Simulation summary

Task: estimate the HSE06 result for an interstitial lithium atom (Li<sub>i</sub>) in α-quartz SiO<sub>2</sub> (energetically preferred configuration in each charge state) (remark: not checked against measurements).
Answer: shift of the defect formation energy on -1.5% hydrostatic volume change, q = +1, Fermi level pinned at the valence band maximum 12 meV, shift of the defect formation energy on +1.5% hydrostatic volume change, q = +1, Fermi level pinned at the valence band maximum -7 meV, strain-induced shift in formation energy under -2% in-plane biaxial strain on (001), q = +1, E<sub>F</sub> = E<sub>VBM</sub> 46 meV, strain-induced shift in formation energy under +2% in-plane biaxial strain on (001), q = +1, E<sub>F</sub> = E<sub>VBM</sub> -18 meV, strain-induced shift in formation energy for the lowest-energy defect orientation, uniaxial stress along [100], -1% strain, q = +1, E<sub>F</sub> = E<sub>VBM</sub> 7 meV and strain-induced shift in formation energy for the lowest-energy defect orientation, uniaxial stress along [100], +1% strain, q = +1, E<sub>F</sub> = E<sub>VBM</sub> -4 meV

Task: estimate the ωB97M-V/SMD//B3LYP-D4 with no outer waters result for [Ag(OH)(H2O)] in aqueous solution (S = 0 state in a linear coordination environment).
Answer: E(HOMO) -9.426 eV, LUMO eigenvalue (state may have diffuse character) 0.461 eV, solvation free energy (continuum model) -113.9 kJ mol⁻¹ and dipole magnitude 10.63 D

Q: What does LAK with a full core hole on r²SCAN geometries give for an O atom (neighbours Zn at 1.97 Å (which has 4 O), In at 2.14 Å (6 O), In at 2.31 Å (6 O), In at 2.51 Å (6 O)) in amorphous indium gallium zinc oxide with an atomic ratio of In:Ga:Zn = 3:1:1 (pristine, quenched model 1, 1 eV broadening, energies calibrated against the measured ZnO peak) (remark: such values missed their lab check; a learned potential made the glass)?
A: The O K-edge absorption onset at a cross section of 0.25 Mb is 530.94 eV, the absorption-weighted mean photon energy ⟨E⟩ at the O K edge from 528 to 548 eV is 538.07 eV, the 1st peak energy in O K-XANES (of 3 peaks) is 533.4 eV, the O K-edge XAS peak position (peak 2 of 3) is 536.6 eV and the energy position of peak 3 of 3 in the O K-edge absorption spectrum is 538.9 eV.

Task: estimate the r2SCAN result for Mg-doped polar orthorhombic HfO<sub>2</sub> (Pca2₁) with Mg on 3.12% of cation sites and charge-compensating vacancies on 1.56% of O sites ((111) epitaxial film, biaxial strain of +2%, alloy modelled by one Hf<sub>31</sub>MgO<sub>63</sub> SQS, spatially uniform switching where the spacer layers turn polar and the polar layers turn into spacers) (remark: not checked against measurements; another path to the same state is lower).
Answer: ferroelectric switching barrier 42.0 meV per formula unit

Q: What does one-shot HSE06 on r²SCAN+rVV10 orbitals and geometries give for a free-standing (110) film of 4 cation layers cut from rutile (P42/mnm) SnO2 (2×1 cell, with 2 × (O replaced by 2 F) on each face per 43 Å² cell) (remark: not checked against measurements)?
A: The surface energy γ (mean of both faces, relative to the crystal and free HF and H2O at 0 K) is -0.05 J/m², the energy relative to the bulk rutile (P42/mnm) phase and free HF and H2O at 0 K is -16.9 meV per cation, the E<sub>sub</sub> per substitution of 2 F for one O on the pristine slab, using HF and producing H<sub>2</sub>O (negative when energetically favoured) is -1.698 eV and the IP − IP_bare (each from the bulk valence band edge and averaged over both faces) is 1.56 eV.

Task: estimate the rev-vdW-DF2//r²SCAN+rVV10 result for tricarbonyl(1,3-cyclohexadiene)ruthenium adsorbed on hydroxylated monoclinic ZrO2(-111), with 4.5 bridging OH per nm² (1.33 nm² cell) (remark: not checked against measurements).
Answer: adsorption energy of the intact molecule, negative when bound -0.66 eV

Task: estimate the PBEsol on HSE06 geometries result for interstitial C next to interstitial N in diamond cubic Si (space group Fd-3m) (charge 0, spin 1/2, about Cs symmetry, nucleus: Si with 4 Si at 2.33 to 2.36 Å, 3.15 Å from the atom with the most spin, mean of 2 alike).
Answer: Voronoi spin population of the atom 0.035 electrons

Task: estimate the PBEsol on HSE06 geometries result for interstitial nitrogen (N<sub>i</sub>) in 2H-AlN (charge -2, spin 1/2, about Cs symmetry, nucleus: Al with 5 N at 1.92 to 2.06 Å, 1.97 Å from the atom with the most spin) (remark: this charge is never the stable one; the isotropic part lacks core polarization).
Answer: ²⁷Al isotropic hyperfine coupling constant 12.9 MHz and b(²⁷Al) = (A<sub>∥</sub> − A<sub>iso</sub>)/2 4.80 MHz

Q: What does r2SCAN give for P substituting for Al at the Σ11 (113)[1-10] symmetric tilt grain boundary in L12 Al3Sc (with 1.81 solute atoms per square nanometre)?
A: The minimum P-Sc distance is 2.74 Å, the minimum P-Al distance is 2.78 Å, the Bader charge on the phosphorus solute is -1.83 e and the Δδ<sub>n</sub> (normal expansion, relative to clean GB) is -0.01 Å.

Task: estimate the HSE06 ΔSCF on r²SCAN geometries result for an O atom (of a hydroxyl; neighbours In at 2.18 Å (which has 6 O), In at 2.22 Å (6 O), In at 2.38 Å (7 O); H at 0.980 Å; 0.98 Å from the defect) at interstitial H (charge +1; as a hydroxyl; nearest metals In at 2.6 Å, In at 2.7 Å, In at 2.7 Å, In at 3.0 Å and Ga at 3.0 Å) in amorphous InGaO_x (In/Ga = 1/1) (remark: a learned potential made the glass; includes a lasting rearrangement of the glass; without the cell's charged background, about 0.2 eV higher per unit of positive charge).
Answer: XPS chemical shift ΔE<sub>b</sub> of the O 1s level relative to its mean in the defect-free film 1.72 eV

Task: estimate the PBEsol + non-self-consistent spin-orbit coupling on rescaled r²SCAN geometries result for an isolated 0.84 nm thick (10-10) slab of hexagonal MoP (molybdenum phosphide) (space group P-6m2, #187) (thickness: 6 atomic layers, surfaces: nonequivalent, top termination: P, temperature: 300 K, current direction: [0001]) (remark: not checked against measurements).
Answer: ballistic conductance normalised to width 8.65 G₀/nm, ballistic electrical conductance divided by cross-section area 0.802 ×10¹⁵ S/m², bulk-normalized ballistic conductance per area 1.06 and ratio of electrical conductivity to that of the bulk for a common constant relaxation time 0.558

Task: estimate the ωB97X-D3(BJ) result for gaseous Ni(CH3)Cl.
Answer: electric dipole magnitude 3.09 D

Q: What does r²SCAN+rVV10 give for tetrakis(ethylmethylamido)hafnium adsorbed on a full inhibitor layer of butanethiol (bound by BuSH → C4H9S* + ½ H2; 5.7 per nm²), less one molecule per cell, on clean (0001) surface of ruthenium (1.57 nm² of surface per supercell) (remark: not checked against measurements)?
A: The adsorption energy of the intact molecule, negative when bound is -0.74 eV.

Task: estimate the HSE06 result for tetragonal P42/nmc ZrO<sub>2</sub> with C substituting 3.12% of the cations (zero pressure, one Zr<sub>31</sub>CO<sub>64</sub> SQS) (remark: not checked against measurements; the tetragonal cell is distorted, and is tetragonal only on average; the cell is held, and may deform if free).
Answer: average high-frequency dielectric constant ε<sub>∞</sub> 4.61

Q: What does r2SCAN give for Heusler Ni2TiGa (space group Fm-3m) (r2SCAN structure) (remark: the lattice has imaginary phonons at 295 K in one or more functionals)?
A: The ballistic conductance per unit area across the (001) plane is 0.705 ×10¹⁵ S/m², the ballistic conductance per unit area across the (110) plane is 0.775 ×10¹⁵ S/m² and the ballistic conductance per unit area across the (111) plane is 0.822 ×10¹⁵ S/m².

Task: estimate the r²SCAN+rVV10 result for monoclinic (P21/c) Hf0.5Zr0.5O2 with Ti on 6.25% of the cation sites (clamped to the polar phase's (111) plane at -2% biaxial strain, in its own lowest orientation, one quasi-random Hf15Zr15Ti2O64 cell) (remark: not checked against measurements; the monoclinic phase is strongly distorted).
Answer: average clamped static dielectric constant 22.4, out-of-plane static dielectric constant at constant strain, long axis about 55° and twofold axis about 55° off the film normal, the normal lying in its acute angle 20.7, average high-frequency dielectric constant ε<sub>∞</sub> 4.81, smallest principal static relative permittivity, strain-clamped 16.2, intermediate principal component of the static permittivity tensor (clamped) 22.0 and highest principal static k value at fixed strain 28.9